r2SCAN+rVV10 run on RbLiZrTe3 in P21/m finished: electron effective mass = 0.79 mₑ
r²SCAN run on tetragonal La₂RhZn₃Ga₄ in P4̄m2, No. 115 finished: single-crystal elastic constant C11 = 137 GPa, single-crystal elastic constant C12 = 48.8 GPa, single-crystal elastic constant C13 = 73.5 GPa, single-crystal elastic constant C33 = 126 GPa, single-crystal elastic constant C44 = 42.6 GPa, single-crystal elastic constant C66 = 37.7 GPa
r²SCAN run on orthorhombic Y₂Ir₃Si₄ in Cmce, No. 64 finished: σ_abs/V for a small spherical nanoparticle in water at λ = 400–700 nm = 16 μm²/μm³, σ_abs/V for a small spherical nanoparticle in water at λ = 700–1350 nm = 5.9 μm²/μm³
r²SCAN run on monoclinic AgZn₄Al₅ in C2/m, No. 12 finished: average Bader volume of Ag = 20.8 Å^3, average Bader volume of Zn = 16.4 Å^3, average Bader volume of Al = 13.9 Å^3